First-principles data

* diamond-cubic Ge (Fd-3m), F on Ge's site, in the growth that favours it most, with chemical potentials relative to the elements of -3.29 eV for F and 0 eV for Ge: r²SCAN with HSE06 band edges (remark: an unsure finite-size correction; not converged with the cell's size; not checked against measurements) formation energy with Fermi level at valence band top (charge -1) 3.42 eV, formation energy with Fermi level at valence band top (charge -2) 4.07 eV
* 4H-SiC (No. 186), Zr_C center, Wyckoff site 2a, coordination number 4 with Si ligands, mean distance 1.89 Å, each chemical potential equal to the energy per atom of the pure element: HSE06 (remark: a hybrid suits this metal reservoir poorly; not checked against measurements) formation energy with Fermi level at valence band top (charge 0) 9.42 eV, formation energy with Fermi level at valence band top (charge -1) 12.18 eV
* rock-salt MgO, Se_O center, dopant-favourable growth limit, (Δμ_Se, Δμ_O) = (-0.04, -3.04) eV with respect to the elements: r²SCAN with HSE06 band edges (remark: an unsure finite-size correction; not checked against measurements) formation energy with Fermi level at valence band top (charge +4) 2.05 eV, formation energy with Fermi level at valence band top (charge +3) 2.42 eV
* rhombohedral BaTiO3 (R3m), B on Ba's site, in the growth that favours it most, with chemical potentials relative to the elements of -0.65 eV for B and -2.82 eV for Ba: r²SCAN with HSE06 band edges (remark: not checked against measurements) formation energy with Fermi level at valence band top (charge +1) -0.97 eV, formation energy with Fermi level in mid gap 1.01 eV
* ordered Ge0.25Si0.75 (No. 115), Cr_Ge center, ordered phase of the alloy, optimal growth conditions for incorporation, chemical potentials of -0.79 eV (Cr) and 0 eV (Ge) relative to their elemental references: r²SCAN with HSE06 band edges (remark: not checked against measurements) formation energy with Fermi level at valence band top (charge 0) 3.07 eV, formation energy with Fermi level at valence band top (charge -1) 3.92 eV, formation energy with Fermi level in mid gap 3.07 eV
* rutile GeO2, P_O center, for atomic reservoirs at Δμ(P) = 0 eV and Δμ(O) = 0 eV, zero being the pure element: r²SCAN with HSE06 band edges (remark: an unsure finite-size correction; not checked against measurements) formation energy with Fermi level at valence band top (charge +5) -3.70 eV, formation energy with Fermi level at valence band top (charge +4) -1.26 eV, formation energy with Fermi level at valence band top (charge +3) 0.07 eV
* LiNbO3-type LiTaO3, Zn_Ta center, dopant-favourable growth limit, (Δμ_Zn, Δμ_Ta) = (-2.18, -8.51) eV with respect to the elements: r²SCAN with HSE06 band edges (remark: not checked against measurements) formation energy with Fermi level at valence band top (charge -3) 9.85 eV, formation energy with Fermi level in mid gap 1.69 eV
* zinc-blende CdS (F-43m), interstitial P, with the pure elements as reservoirs: HSE06 (remark: a lower state may be missing; the guest may have taken a host atom's site; not checked against measurements) formation energy with Fermi level at valence band top (charge -1) 4.94 eV
* CaF2 (Fm-3m), interstitial C, in the growth that favours it most, with chemical potentials relative to the elements of 0 eV for C: r²SCAN with HSE06 band edges (remark: a lower state may be missing; the guest may have taken a host atom's site; an unsure finite-size correction; not checked against measurements) formation energy with Fermi level at valence band top (charge +4) -5.41 eV
* CuAu-ordered Ga0.5Al0.5As (No. 115), Sc_Al center, ordered phase of the alloy, optimal growth conditions for incorporation, chemical potentials of -2.29 eV (Sc) and -0.34 eV (Al) relative to their elemental references: r²SCAN with HSE06 band edges (remark: not converged with the cell's size; not checked against measurements) formation energy with Fermi level at valence band top (charge -1) 3.72 eV
* WO3 (P21/c), Ga on W's site, in the growth that favours it most, with chemical potentials relative to the elements of -3.57 eV for Ga and -5.96 eV for W: r²SCAN with HSE06 band edges (remark: not checked against measurements) formation energy with Fermi level at valence band top (charge +2) 1.84 eV, formation energy with Fermi level at valence band top (charge +1) 3.15 eV, formation energy with Fermi level at valence band top (charge 0) 4.55 eV, formation energy with Fermi level at valence band top (charge -3) 8.89 eV
* trigonal Te, Br_Te center, dopant-favourable growth limit, (Δμ_Br, Δμ_Te) = (-1.08, 0) eV with respect to the elements: r²SCAN+rVV10 with HSE06 band edges (remark: an unsure finite-size correction; not checked against measurements) formation energy with Fermi level at valence band top (charge +1) 0.82 eV, formation energy with Fermi level at valence band top (charge 0) 1.32 eV, formation energy with Fermi level at valence band top (charge -1) 1.87 eV, formation energy with Fermi level in mid gap 1.13 eV
* HfO2 (No. 137), As_O center, dopant-favourable growth limit, (Δμ_As, Δμ_O) = (-0.22, -4.59) eV with respect to the elements: r²SCAN with HSE06 band edges (remark: an unsure finite-size correction; not checked against measurements) formation energy with Fermi level at valence band top (charge +7) -17.99 eV
* As2Se3 (No. 12), Si_As center, 4i Wyckoff site, 6 Se neighbours, mean distance 2.68 Å, most favourable growth conditions, Δμ_Si = -1.1 eV and Δμ_As = 0 eV relative to the elemental phases: r²SCAN+rVV10 with HSE06 band edges + a hydrogenic model with r²SCAN's band mass (remark: not checked against measurements) formation energy with Fermi level at valence band top (charge 0) 1.20 eV
* zinc-blende InP, Te_P center, dopant-favourable growth limit, (Δμ_Te, Δμ_P) = (-0.88, -0.71) eV with respect to the elements: r²SCAN+rVV10 with HSE06 band edges (remark: not checked against measurements) formation energy with Fermi level at valence band top (charge +1) -0.59 eV, formation energy with Fermi level in mid gap 0.12 eV
* Ta3N5 (No. 63), Br_N center, 8f site, CN = 3 (Ta), mean bond length 2.01 Å, elemental-referenced Δμ_Br = -1.08 eV and Δμ_N = -1.02 eV: r²SCAN with HSE06 band edges (remark: not converged with the cell's size; not checked against measurements) formation energy with Fermi level at valence band top (charge +2) -1.04 eV, formation energy with Fermi level in mid gap 1.23 eV
* cubic SrTiO3, Si_O center, dopant-favourable growth limit, (Δμ_Si, Δμ_O) = (-0.59, -5.03) eV with respect to the elements: r²SCAN with HSE06 band edges (remark: the perfect host is probably unstable at 0 K; an unsure finite-size correction; not checked against measurements) formation energy with Fermi level at valence band top (charge +6) -13.57 eV, formation energy with Fermi level in mid gap -3.57 eV
* zinc-blende ZnSe, Ni_i center, optimal growth conditions for doping, Ni at 0 eV on a chemical-potential scale where the pure element is 0: r²SCAN with HSE06 band edges (remark: a lower state may be missing; not checked against measurements) formation energy with Fermi level at valence band top (charge +2) 0.34 eV, formation energy with Fermi level at valence band top (charge +1) 0.72 eV, formation energy with Fermi level at valence band top (charge 0) 2.08 eV, formation energy with Fermi level in mid gap 1.94 eV
* bixbyite In2O3 (Ia-3), interstitial Pd, with the pure elements as reservoirs: HSE06 (remark: a lower state may be missing; a hybrid suits this metal reservoir poorly; not checked against measurements) formation energy with Fermi level at valence band top (charge 0) 3.70 eV
* zinc-blende GaAs (F-43m), C on Ga's site, in the growth that favours it most, with chemical potentials relative to the elements of 0 eV for C and -0.9 eV for Ga: r²SCAN with HSE06 band edges (remark: the defect may not keep this charge in a larger cell; not checked against measurements) formation energy with Fermi level at valence band top (charge -2) 7.23 eV
* alpha-SnO, Br_O center, dopant-favourable growth limit, (Δμ_Br, Δμ_O) = (-1.25, -2.93) eV with respect to the elements: r²SCAN+rVV10 with HSE06 band edges + a hydrogenic model with r²SCAN's band mass (remark: an unsure finite-size correction; not converged with the cell's size; not checked against measurements) formation energy with Fermi level at valence band top (charge 0) 2.93 eV
* alpha-MoTe2, Cu_i center, chemical potentials referenced to the elemental phases: HSE06 (remark: a lower state may be missing; not converged with the cell's size; not checked against measurements) formation energy with Fermi level at valence band top (charge 0) 1.22 eV
* Y3Al5O12 garnet, Ta_Y center, dopant-favourable growth limit, (Δμ_Ta, Δμ_Y) = (0, -3.3) eV with respect to the elements: r²SCAN with HSE06 band edges (remark: the defect may not keep this charge in a larger cell; not checked against measurements) formation energy with Fermi level at valence band top (charge -2) 15.42 eV
* alpha-Si3N4 (No. 159), C_N center, at the 2a Wyckoff position, CN = 3 (Si), d_avg = 1.73 Å, growth conditions most favourable for incorporation, Δμ(C) = 0 eV, Δμ(N) = -1.78 eV, zero = pure element: r²SCAN with HSE06 band edges (remark: not checked against measurements) formation energy with Fermi level at valence band top (charge +1) 0.32 eV, formation energy with Fermi level at valence band top (charge 0) 1.61 eV, formation energy with Fermi level at valence band top (charge -1) 4.35 eV, formation energy with Fermi level in mid gap 1.28 eV
* zinc-blende Ge0.5Si0.5 (No. 216), Zr_Ge center, dopant-favourable growth limit, (Δμ_Zr, Δμ_Ge) = (-1.99, 0) eV with respect to the elements: r²SCAN with HSE06 band edges (remark: not converged with the cell's size; not checked against measurements) formation energy with Fermi level at valence band top (charge +2) 4.88 eV
* ceria (CeO2) (No. 225), La_Ce center, dopant-favourable growth limit, (Δμ_La, Δμ_Ce) = (-7.53, -8.97) eV with respect to the elements: r²SCAN with HSE06 band edges (remark: not checked against measurements) formation energy with Fermi level at valence band top (charge -1) 2.06 eV, formation energy with Fermi level in mid gap 0.24 eV
* zinc-blende GaSb (No. 216), S_Sb center, chemical potentials referenced to the elemental phases: HSE06 (remark: an unsure finite-size correction; not converged with the cell's size; not checked against measurements) formation energy with Fermi level at valence band top (charge 0) 0.47 eV
* α-GeTe (No. 160), As_Ge center, dopant-favourable growth limit, (Δμ_As, Δμ_Ge) = (-0.05, -0.08) eV with respect to the elements: r²SCAN+rVV10 with HSE06 band edges (remark: not checked against measurements) formation energy with Fermi level at valence band top (charge +1) 0.23 eV, formation energy with Fermi level at valence band top (charge 0) 0.84 eV, formation energy with Fermi level in mid gap 0.59 eV
* monoclinic ZrO2 (No. 14), Nb_Zr center, dopant-favourable growth limit, (Δμ_Nb, Δμ_Zr) = (-0.77, -3.63) eV with respect to the elements: r²SCAN with HSE06 band edges (remark: not checked against measurements) formation energy with Fermi level at valence band top (charge +1) -3.49 eV, formation energy with Fermi level at valence band top (charge 0) 0.43 eV, formation energy with Fermi level at valence band top (charge -1) 4.84 eV, formation energy with Fermi level in mid gap -0.89 eV
* ZrSiO4 (No. 141), Er_Zr center, dopant-favourable growth limit, (Δμ_Er, Δμ_Zr) = (-8.44, -9.29) eV with respect to the elements: r²SCAN with HSE06 band edges + a polaron self-interaction correction (remark: the guest's 4f shell is frozen; not checked against measurements) formation energy with Fermi level at valence band top (charge 0) 2.07 eV
* zinc-blende GaP, Al_i center, optimal growth conditions for doping, Al at -0.44 eV on a chemical-potential scale where the pure element is 0: r²SCAN with HSE06 band edges (remark: a lower state may be missing; not checked against measurements) formation energy with Fermi level at valence band top (charge +2) 1.88 eV, formation energy with Fermi level at valence band top (charge -1) 6.62 eV
* alpha-Al2O3, Ti_i center, optimal growth conditions for doping, Ti at -0.5 eV on a chemical-potential scale where the pure element is 0: r²SCAN with HSE06 band edges (remark: a lower state may be missing; not checked against measurements) formation energy with Fermi level at valence band top (charge +2) -2.62 eV, formation energy with Fermi level at valence band top (charge +1) 3.06 eV, formation energy with Fermi level at valence band top (charge 0) 10.06 eV